## GeO2-covered Ge(001), Ge atom (bonded to 3 O at 1.80 to 1.85 Å; 3.1 Å from the defect's centre; 5.0 Å into the amorphous GeO2 from the other interface) at interstitial H (charge 0; spin moment 1 μB; 3.7 Å into the amorphous GeO2 from the interface) in a stack
hybrid DFT (HSE06) results
remark: one small model of the interface; the H stays a proton, with its electrons on the stack's own atoms
germanium partial atomic charge (IAO scheme, ground state): 1.26 e